3C-SiC (F-43m) by DFT (LDA) -> bulk modulus K 229 GPa; vs expt.: bulk modulus 227 GPa (3C, Raman)
HfTiSbP (P63mc) by PET-OMat-S (machine-learned potential) -> bulk modulus K 115 GPa